Cs3HF2 (P-3m1, No. 164) / DFT-HSE06 / effective mass of electrons 0.49 m0